{"compound": "FeCoPdMn", "space_group": "Pmmm", "method": "SevenNet-0 (machine-learned potential)", "remark": "doubtful: it relaxed to a cell whose proportions differ from the given one's by over 8%", "K0 [GPa]": 191}
{"compound": "RuFe", "space_group": "Cmmm, orthorhombic", "method": "WC", "total magnetic moment per atom [Bohr magnetons per atom]": 1.6}
{"compound": "ZrTi3Si3Ge", "space_group": "Pm, monoclinic", "system": "(001)-plane biaxial strain: -1.6%", "method": "PET-OMat-S (machine-learned potential)", "atomic volume [Å3/atom]": 16}
{"compound": "Sr3ZrHfTiO9", "space_group": "Amm2", "method": "rev-vdW-DF2", "atomic volume [Å3/atom]": 14}